Relaxed structures from a DFT study of an ordered monolayer of the phosphonic acid C18H39O3P (R-PO(OH)2 → RPO3H* + H*, R = octadecyl, H* on a surface anion) on bare rutile TiO2(110)

They can include metastable forms, forms that only their symmetry keeps from distorting, and reference structures, such as a clean host or a free molecule. Many lattices were held, and may come from another functional. Learned potentials proposed many of the starting structures, and made any amorphous part.

A slab (36 C, 84 H, 45 O, 2 P and 18 Ti atoms), relaxed in rev-vdW-DF2 with the first 27 atoms held:
185
Lattice="-8.5913 1.7433 0 1.4492 -6.9734 0 0 0 54" pbc="T T F"
H -6.449 -4.726 1
H -4.068 -2.983 1
H -1.687 -1.239 1
H -3.322 -5.462 1.433
H -0.941 -3.719 1.433
O -4.658 -3.648 1.391
O -2.277 -1.905 1.391
H -7.152 -0.232 1.433
O -8.488 1.582 1.391
O -0.466 -4.358 2.001
O -6.676 -0.872 2.001
O -4.296 0.872 2.001
O -5.202 -5.382 3.27
Ti -1.656 -5.23 3.27
O -2.821 -3.639 3.27
Ti -4.761 -3.487 3.27
Ti 0.725 -3.487 3.27
O -6.701 -3.335 3.27
O -0.441 -1.895 3.27
Ti -2.381 -1.743 3.27
O -4.321 -1.591 3.27
Ti -5.486 0 3.27
Ti 0 0 3.27
O -1.94 0.152 3.27
O -0.466 -4.358 4.538
O -6.676 -0.872 4.538
O -4.296 0.872 4.538
O -7.127 -5.227 5.311
O -4.75 -3.484 5.317
O -2.373 -1.74 5.312
O -2.393 -4.2 6.533
O -0.017 -2.463 6.538
Ti -1.177 -0.857 6.501
O -6.232 1.018 6.537
O -0.893 -6.255 6.565
Ti -2.838 -6.099 6.598
Ti -5.918 -4.354 6.579
Ti -0.455 -4.347 6.62
O -7.109 -2.773 6.56
Ti -3.569 -2.628 6.557
O -4.726 -1.025 6.569
Ti -6.674 -0.879 6.591
O -4.741 -3.506 7.876
O -2.357 -1.755 7.875
O -8.571 1.724 7.874
O -2.859 -6.04 8.519
O -6.717 -0.858 8.537
O -0.477 -4.316 8.551
Ti 1.433 -6.933 9.778
O -5.189 -5.363 9.847
Ti -1.613 -5.148 9.838
O -6.712 -3.307 9.825
Ti -2.388 -1.705 9.759
O -4.352 -1.587 9.776
Ti -5.544 0.01 9.755
O -1.928 0.188 9.814
O -2.834 -3.614 9.943
Ti -4.769 -3.441 9.871
O -0.473 -1.858 9.97
Ti -7.854 -1.706 10.051
O -0.494 -4.35 11.133
O -6.643 -0.804 11.103
O -4.224 0.781 11.106
H -3.746 0.077 11.612
O -2.673 -1.484 11.81
O -7.014 -5.054 11.889
O -4.928 -3.58 11.896
H -6.448 0.286 12.321
H -1.422 -3.984 12.382
P -5.73 -4.638 12.668
H -0.507 -0.806 12.821
O -6.37 1.023 13.016
O -2.051 -3.651 13.121
P -2.223 -2.094 13.132
O -0.854 -1.455 13.55
H 0.522 -4.84 13.878
H -6.7 -1.985 13.914
H -3.597 0.405 13.934
H -4.397 -2.018 14.003
C -6.181 -4.069 14.314
C -7.13 -2.873 14.415
C -3.417 -1.722 14.41
H -6.634 -4.954 14.797
H -5.233 -3.88 14.849
C -3.425 -0.24 14.816
H -2.438 0.036 15.229
H -3.199 -2.365 15.281
H -5.503 -0.197 15.398
H -3.197 -4.815 15.524
H -7.978 -0.496 15.529
H -0.749 -3.353 15.571
C -4.519 0.029 15.849
C -7.43 -2.553 15.886
C 0.21 -3.117 16.068
C -3.08 -5.511 16.376
H 0.732 -5.198 16.37
H -6.479 -2.347 16.415
H -4.393 -0.668 16.702
H -2.099 -5.275 16.835
H -5.171 -5.515 16.934
H -0.546 -0.675 17.127
H -4.343 -3.14 17.182
H -1.945 -1.757 17.169
C -4.192 -5.289 17.402
C -0.051 -2.743 17.526
C -0.982 -1.537 17.671
C -4.23 -3.883 17.996
H -7.681 -0.78 18.031
H -0.489 -3.609 18.063
H -5.525 0.95 18.225
H -6.329 -3.922 18.516
H -3.259 -3.659 18.481
H -0.297 -6.04 18.713
H -3.145 -0.151 18.742
H -5.525 -1.548 18.791
C -5.361 -3.694 19.006
C -1.255 -1.135 19.12
C -2.187 0.07 19.252
C -5.419 -2.291 19.607
H -0.295 -0.912 19.626
H -1.694 -1.996 19.662
H -5.25 -4.437 19.821
H -7.524 -2.345 20.105
H -4.457 -2.063 20.105
H -2.914 -5.531 20.329
H -1.52 -4.439 20.301
H -6.741 0.034 20.382
C -6.563 -2.11 20.604
C -2.466 0.468 20.701
C -1.956 -5.306 20.837
H -0.059 -6.279 21.209
C -6.633 -0.706 21.2
H -2.901 -0.398 21.24
H -6.454 -2.85 21.422
H -0.148 -2.507 21.697
H -5.673 -0.47 21.7
H -4.128 -3.934 21.926
H -2.731 -2.846 21.892
H -6.508 -5.356 21.975
C -7.779 -0.527 22.196
C -2.233 -4.914 22.289
C -3.167 -3.712 22.43
H -2.671 -5.781 22.824
H -1.274 -4.693 22.798
C -7.849 0.877 22.793
H -7.67 -1.268 23.014
H -1.364 -0.92 23.293
H -6.888 1.111 23.291
H -5.335 -2.349 23.526
H -3.944 -1.254 23.499
H 0.869 -5.516 23.571
C -0.402 -0.687 23.79
C -3.435 -3.321 23.883
C -4.375 -2.125 24.032
C 0.982 -6.256 24.389
H -3.864 -4.191 24.42
H -2.474 -3.096 24.384
H -0.293 -1.428 24.606
H -1.119 -6.299 24.902
H -6.643 -4.279 24.878
H -6.536 -0.746 25.125
H -5.132 0.331 25.107
H -0.299 -3.926 25.185
C -0.153 -6.074 25.395
C -4.647 -1.741 25.487
C -5.575 -0.537 25.636
C -0.207 -4.672 26
H -5.086 -2.609 26.018
H -3.688 -1.527 25.995
H -1.493 0.156 26.209
H -2.312 -4.694 26.478
H 0.755 -4.453 26.504
H -7.726 0.904 26.736
H -4.841 -5.017 26.75
H -1.506 -2.313 26.795
C -1.356 -4.479 26.989
C -5.85 -0.153 27.09
C -6.752 1.073 27.224
C -1.397 -3.073 27.587
H -6.311 -1.013 27.611
H -4.888 0.035 27.603
H -1.266 -5.227 27.799
H -0.468 -2.848 28.136
H -2.24 -2.951 28.285
H -6.946 1.325 28.279

A slab (18 C, 43 H, 29 O, 1 P and 12 Ti atoms), relaxed in rev-vdW-DF2 with the first 18 atoms held:
103
Lattice="4.7614 3.4867 0 -3.8299 5.23 0 0 0 54" pbc="T T F"
H -3.136 5.734 1
H -0.756 7.477 1
H -0.01 4.998 1.433
H 2.371 6.741 1.433
O -1.346 6.812 1.391
O 1.035 8.555 1.391
O -1.915 2.615 2.001
O 0.466 4.358 2.001
Ti 0 0 3.27
Ti 2.381 1.743 3.27
O 0.441 1.895 3.27
Ti -0.725 3.487 3.27
O 2.821 3.639 3.27
O -1.89 5.078 3.27
Ti 1.656 5.23 3.27
O 0.491 6.821 3.27
O -1.915 2.615 4.538
O 0.466 4.358 4.538
O -3.809 5.203 5.314
O -1.419 6.959 5.317
O 0.048 2.451 6.521
Ti -1.89 2.597 6.525
O 2.422 4.19 6.548
O -1.466 4.488 6.565
Ti -2.634 6.079 6.559
O 0.938 6.247 6.589
Ti -0.24 7.83 6.553
Ti 0.478 4.342 6.67
O 0 0.039 7.889
O -1.43 6.935 7.872
O -1.815 2.566 8.53
O 0.48 4.304 8.551
O 0.57 6.801 9.737
Ti 1.766 5.224 9.768
Ti -1.373 6.903 9.781
O 2.786 3.567 9.866
O -1.875 5.023 9.894
Ti -3.777 5.202 9.866
O 0.526 1.884 9.969
Ti -0.72 3.371 9.954
O 2.856 6.037 11.044
O 0.47 4.427 11.236
H -0.049 5.17 11.654
O 4.546 3.391 11.832
O -1.014 6.737 11.844
H 1.595 3.891 12.398
P 3.439 2.679 12.643
O 2.286 3.659 13.099
H 2.023 6.343 13.201
H -2.376 4.463 13.815
C 1.84 7.017 14.054
C 0.344 7.335 14.182
H -0.656 1.978 14.355
H -0.232 6.447 14.5
H 0.167 8.116 14.942
H -0.31 3.56 15.058
C -0.861 2.614 15.238
C 2.401 6.383 15.324
H 1.866 5.434 15.521
H -2.464 6.189 15.583
H -2.564 3.551 16.195
H 1.736 2.553 16.25
C 1.167 1.622 16.448
C -0.324 1.945 16.503
H 3.868 4.499 16.694
H -0.452 5.194 16.819
H -0.525 2.596 17.377
H -0.074 6.786 17.489
C -0.654 5.86 17.681
C -2.143 6.195 17.727
H -2.72 5.269 17.924
H 1.553 4.204 18.045
H 1.487 1.632 18.589
H 1.928 5.795 18.714
C 1.352 4.868 18.909
C -0.138 5.199 18.958
H -0.715 4.272 19.15
H 3.564 3.217 19.277
H -0.34 5.862 19.823
H -0.827 1.323 19.945
C 3.36 3.881 20.14
C 1.869 4.21 20.186
H 1.294 3.282 20.381
H 1.75 7.466 20.523
H 1.666 4.874 21.05
H -2.652 5.576 21.186
C 3.876 3.225 21.42
C -3.223 4.646 21.382
H -0.525 7.525 21.611
H -0.998 3.022 21.77
H 3.667 3.889 22.281
H -0.65 4.617 22.446
C -1.215 3.683 22.633
C -2.71 3.998 22.667
H 1.483 6.552 22.858
H 1.04 2.054 23.017
H -2.925 4.665 23.524
H 1.386 3.648 23.719
C 0.801 2.724 23.86
C -0.696 3.027 23.913
H -1.26 2.093 24.097
H 1.154 2.24 24.784
H -0.913 3.688 24.773

A slab (18 C, 43 H, 29 O, 1 P and 12 Ti atoms), relaxed in rev-vdW-DF2 with the first 18 atoms held:
103
Lattice="-6.2106 3.4867 0 -4.7614 -3.4867 0 0 0 54" pbc="T T F"
H -10.278 0.504 1
H -7.898 2.247 1
H -7.152 -0.232 1.433
H -4.771 1.511 1.433
O -8.488 1.582 1.391
O -6.107 3.325 1.391
O -6.676 -0.872 2.001
O -4.296 0.872 2.001
Ti -2.381 -1.743 3.27
O -4.321 -1.591 3.27
O -9.032 -0.152 3.27
Ti -5.486 0 3.27
Ti 0 0 3.27
O -1.94 0.152 3.27
O -6.651 1.591 3.27
Ti -3.105 1.743 3.27
O -6.676 -0.872 4.538
O -4.296 0.872 4.538
O -10.96 0.001 5.313
O -8.578 1.748 5.311
O -8.613 -0.727 6.537
Ti -9.78 0.871 6.532
Ti -4.29 0.873 6.543
O -6.218 1.03 6.537
O -4.727 -1.022 6.563
Ti -6.679 -0.875 6.64
O -2.346 0.72 6.563
Ti -7.408 2.593 6.576
O -10.955 0.006 7.872
O -8.561 1.72 7.875
O -6.707 -0.816 8.543
O -4.305 0.892 8.538
Ti -4.808 -3.41 9.776
O -4.311 -1.562 9.849
Ti -5.505 0.067 9.785
O -1.974 0.176 9.753
Ti -2.397 -1.738 9.865
O -9.048 -0.13 9.938
O -6.629 1.625 9.873
Ti -3.204 1.716 9.942
O -4.336 0.877 11.093
O -6.612 -0.947 11.164
H -6.085 -1.609 11.68
O -0.339 0.19 11.842
O -8.387 1.88 11.837
H -5.419 1.264 12.35
P -7.222 2.524 12.623
O -6.116 1.475 13.049
H -2.596 0.18 13.945
H -5.057 -1.369 14.032
C -1.706 -0.428 14.186
H -2.083 -1.365 14.634
C -5.509 -1.657 15
H -6.55 -1.278 14.979
H -10.707 -0.093 15.051
C -0.76 0.306 15.15
H -4.445 0.928 15.185
H -3.697 -1.329 16.141
C -4.751 -0.993 16.153
H -1.077 0.064 16.181
C -4.799 0.535 16.156
H -5.853 0.866 16.239
H -8.464 -0.399 16.377
H -5.165 -1.364 17.112
H -2.923 0.822 17.196
C -3.977 1.145 17.293
C -8.795 -0.815 17.351
H -9.845 -0.491 17.479
H -7.716 1.733 17.563
H -6.888 -0.524 18.338
H -4.327 0.732 18.261
C -7.943 -0.216 18.47
C -8.022 1.309 18.541
H -2.865 -1.87 18.686
H -0.737 0.388 18.744
H -8.261 -0.644 19.442
H -6.102 1.618 19.492
C -7.157 1.918 19.644
C -1.035 -0.045 19.72
H -4.709 -0.973 19.919
H -2.09 0.256 19.872
H -7.454 1.487 20.621
H -10.086 0.256 20.668
C -4.928 -2.926 20.823
C -5.011 -1.402 20.895
H -6.065 -1.097 21.043
H -3.941 1.158 21.083
H -0.464 0.129 21.799
H -3.091 -1.085 21.85
C -4.148 -0.789 22
C -4.247 0.736 22.061
H -7.964 -0.191 22.213
H -5.305 1.029 22.197
H -4.445 -1.218 22.978
H -2.343 1.074 23.037
C -8.265 -0.591 23.2
C -3.402 1.369 23.167
H -9.323 -0.301 23.332
H -3.714 0.96 24.148
H -6.35 -0.208 24.176
C -7.415 0.053 24.294
H -7.496 1.152 24.275
H -7.731 -0.289 25.293

A slab (18 C, 43 H, 29 O, 1 P and 12 Ti atoms), relaxed in rev-vdW-DF2 with the first 18 atoms held:
103
Lattice="4.7614 3.4867 0 -3.8299 5.23 0 0 0 54" pbc="T T F"
H -3.136 5.734 1
H -0.756 7.477 1
H -0.01 4.998 1.433
H 2.371 6.741 1.433
O -1.346 6.812 1.391
O 1.035 8.555 1.391
O -1.915 2.615 2.001
O 0.466 4.358 2.001
Ti 0 0 3.27
Ti 2.381 1.743 3.27
O 0.441 1.895 3.27
Ti -0.725 3.487 3.27
O 2.821 3.639 3.27
O -1.89 5.078 3.27
Ti 1.656 5.23 3.27
O 0.491 6.821 3.27
O -1.915 2.615 4.538
O 0.466 4.358 4.538
O -3.821 5.225 5.317
O -1.435 6.981 5.313
Ti 0.467 4.363 6.543
O -1.465 4.505 6.534
O 0.047 2.469 6.554
Ti -1.9 2.614 6.641
O 2.406 4.197 6.573
Ti -2.625 6.103 6.553
O 0.921 6.253 6.552
Ti -0.247 7.844 6.559
O 0.011 0.021 7.879
O -1.414 6.917 7.877
O -1.9 2.655 8.539
O 0.419 4.4 8.537
O 2.767 3.632 9.734
Ti 2.367 1.743 9.83
Ti 4.716 3.537 9.813
Ti 1.62 5.268 9.767
O 0.463 1.925 9.869
O 0.548 6.869 9.857
Ti -0.673 3.591 9.952
O -1.941 5.065 9.965
O 0.518 4.386 11.081
O -1.844 2.526 11.151
H -1.33 1.833 11.648
O -1.252 7.021 11.819
O 4.296 3.698 11.861
H 1.386 4.067 12.461
P 3.228 2.903 12.661
O 2.08 3.875 13.177
H 1.82 6.541 13.154
H -2.571 4.659 13.77
C 1.655 7.21 14.013
C 0.157 7.507 14.165
H -0.83 2.153 14.307
H -0.405 6.601 14.452
H 3.808 3.029 14.953
H -0.475 3.741 14.988
C -1.03 2.801 15.182
C 2.233 6.572 15.275
H 1.181 1.128 15.519
H 1.7 5.623 15.478
H -2.724 3.741 16.148
H 1.575 2.718 16.181
C 0.997 1.795 16.385
C -0.49 2.135 16.448
H 3.693 4.697 16.648
H -0.634 5.351 16.735
H -0.679 2.794 17.319
H -0.239 6.936 17.41
C -0.825 6.014 17.602
C 1.519 1.131 17.659
H 1.377 4.344 17.946
H -2.895 5.44 17.859
H 1.331 1.796 18.524
H 1.763 5.93 18.619
C 1.184 5.005 18.813
C -0.305 5.344 18.873
H -0.886 4.419 19.064
H 3.394 3.349 19.164
H -0.498 6.004 19.741
H -0.99 1.45 19.84
C 3.195 4.009 20.032
C 1.705 4.342 20.087
H 1.128 3.415 20.281
H 1.58 7.584 20.392
H 1.508 5.003 20.953
H -2.812 5.691 21.056
C 3.717 3.344 21.305
C -3.383 4.762 21.255
H 3.145 2.415 21.496
H -1.16 3.138 21.606
H 3.515 4.004 22.171
H -0.8 4.728 22.287
C -1.364 3.793 22.476
C -2.857 4.11 22.533
H 1.336 6.665 22.728
H 0.89 2.16 22.806
H -3.06 4.775 23.395
H 1.254 3.748 23.512
C 0.671 2.824 23.659
C -0.825 3.129 23.743
H -1.387 2.194 23.932
H 1.043 2.332 24.571
H -1.024 3.784 24.611
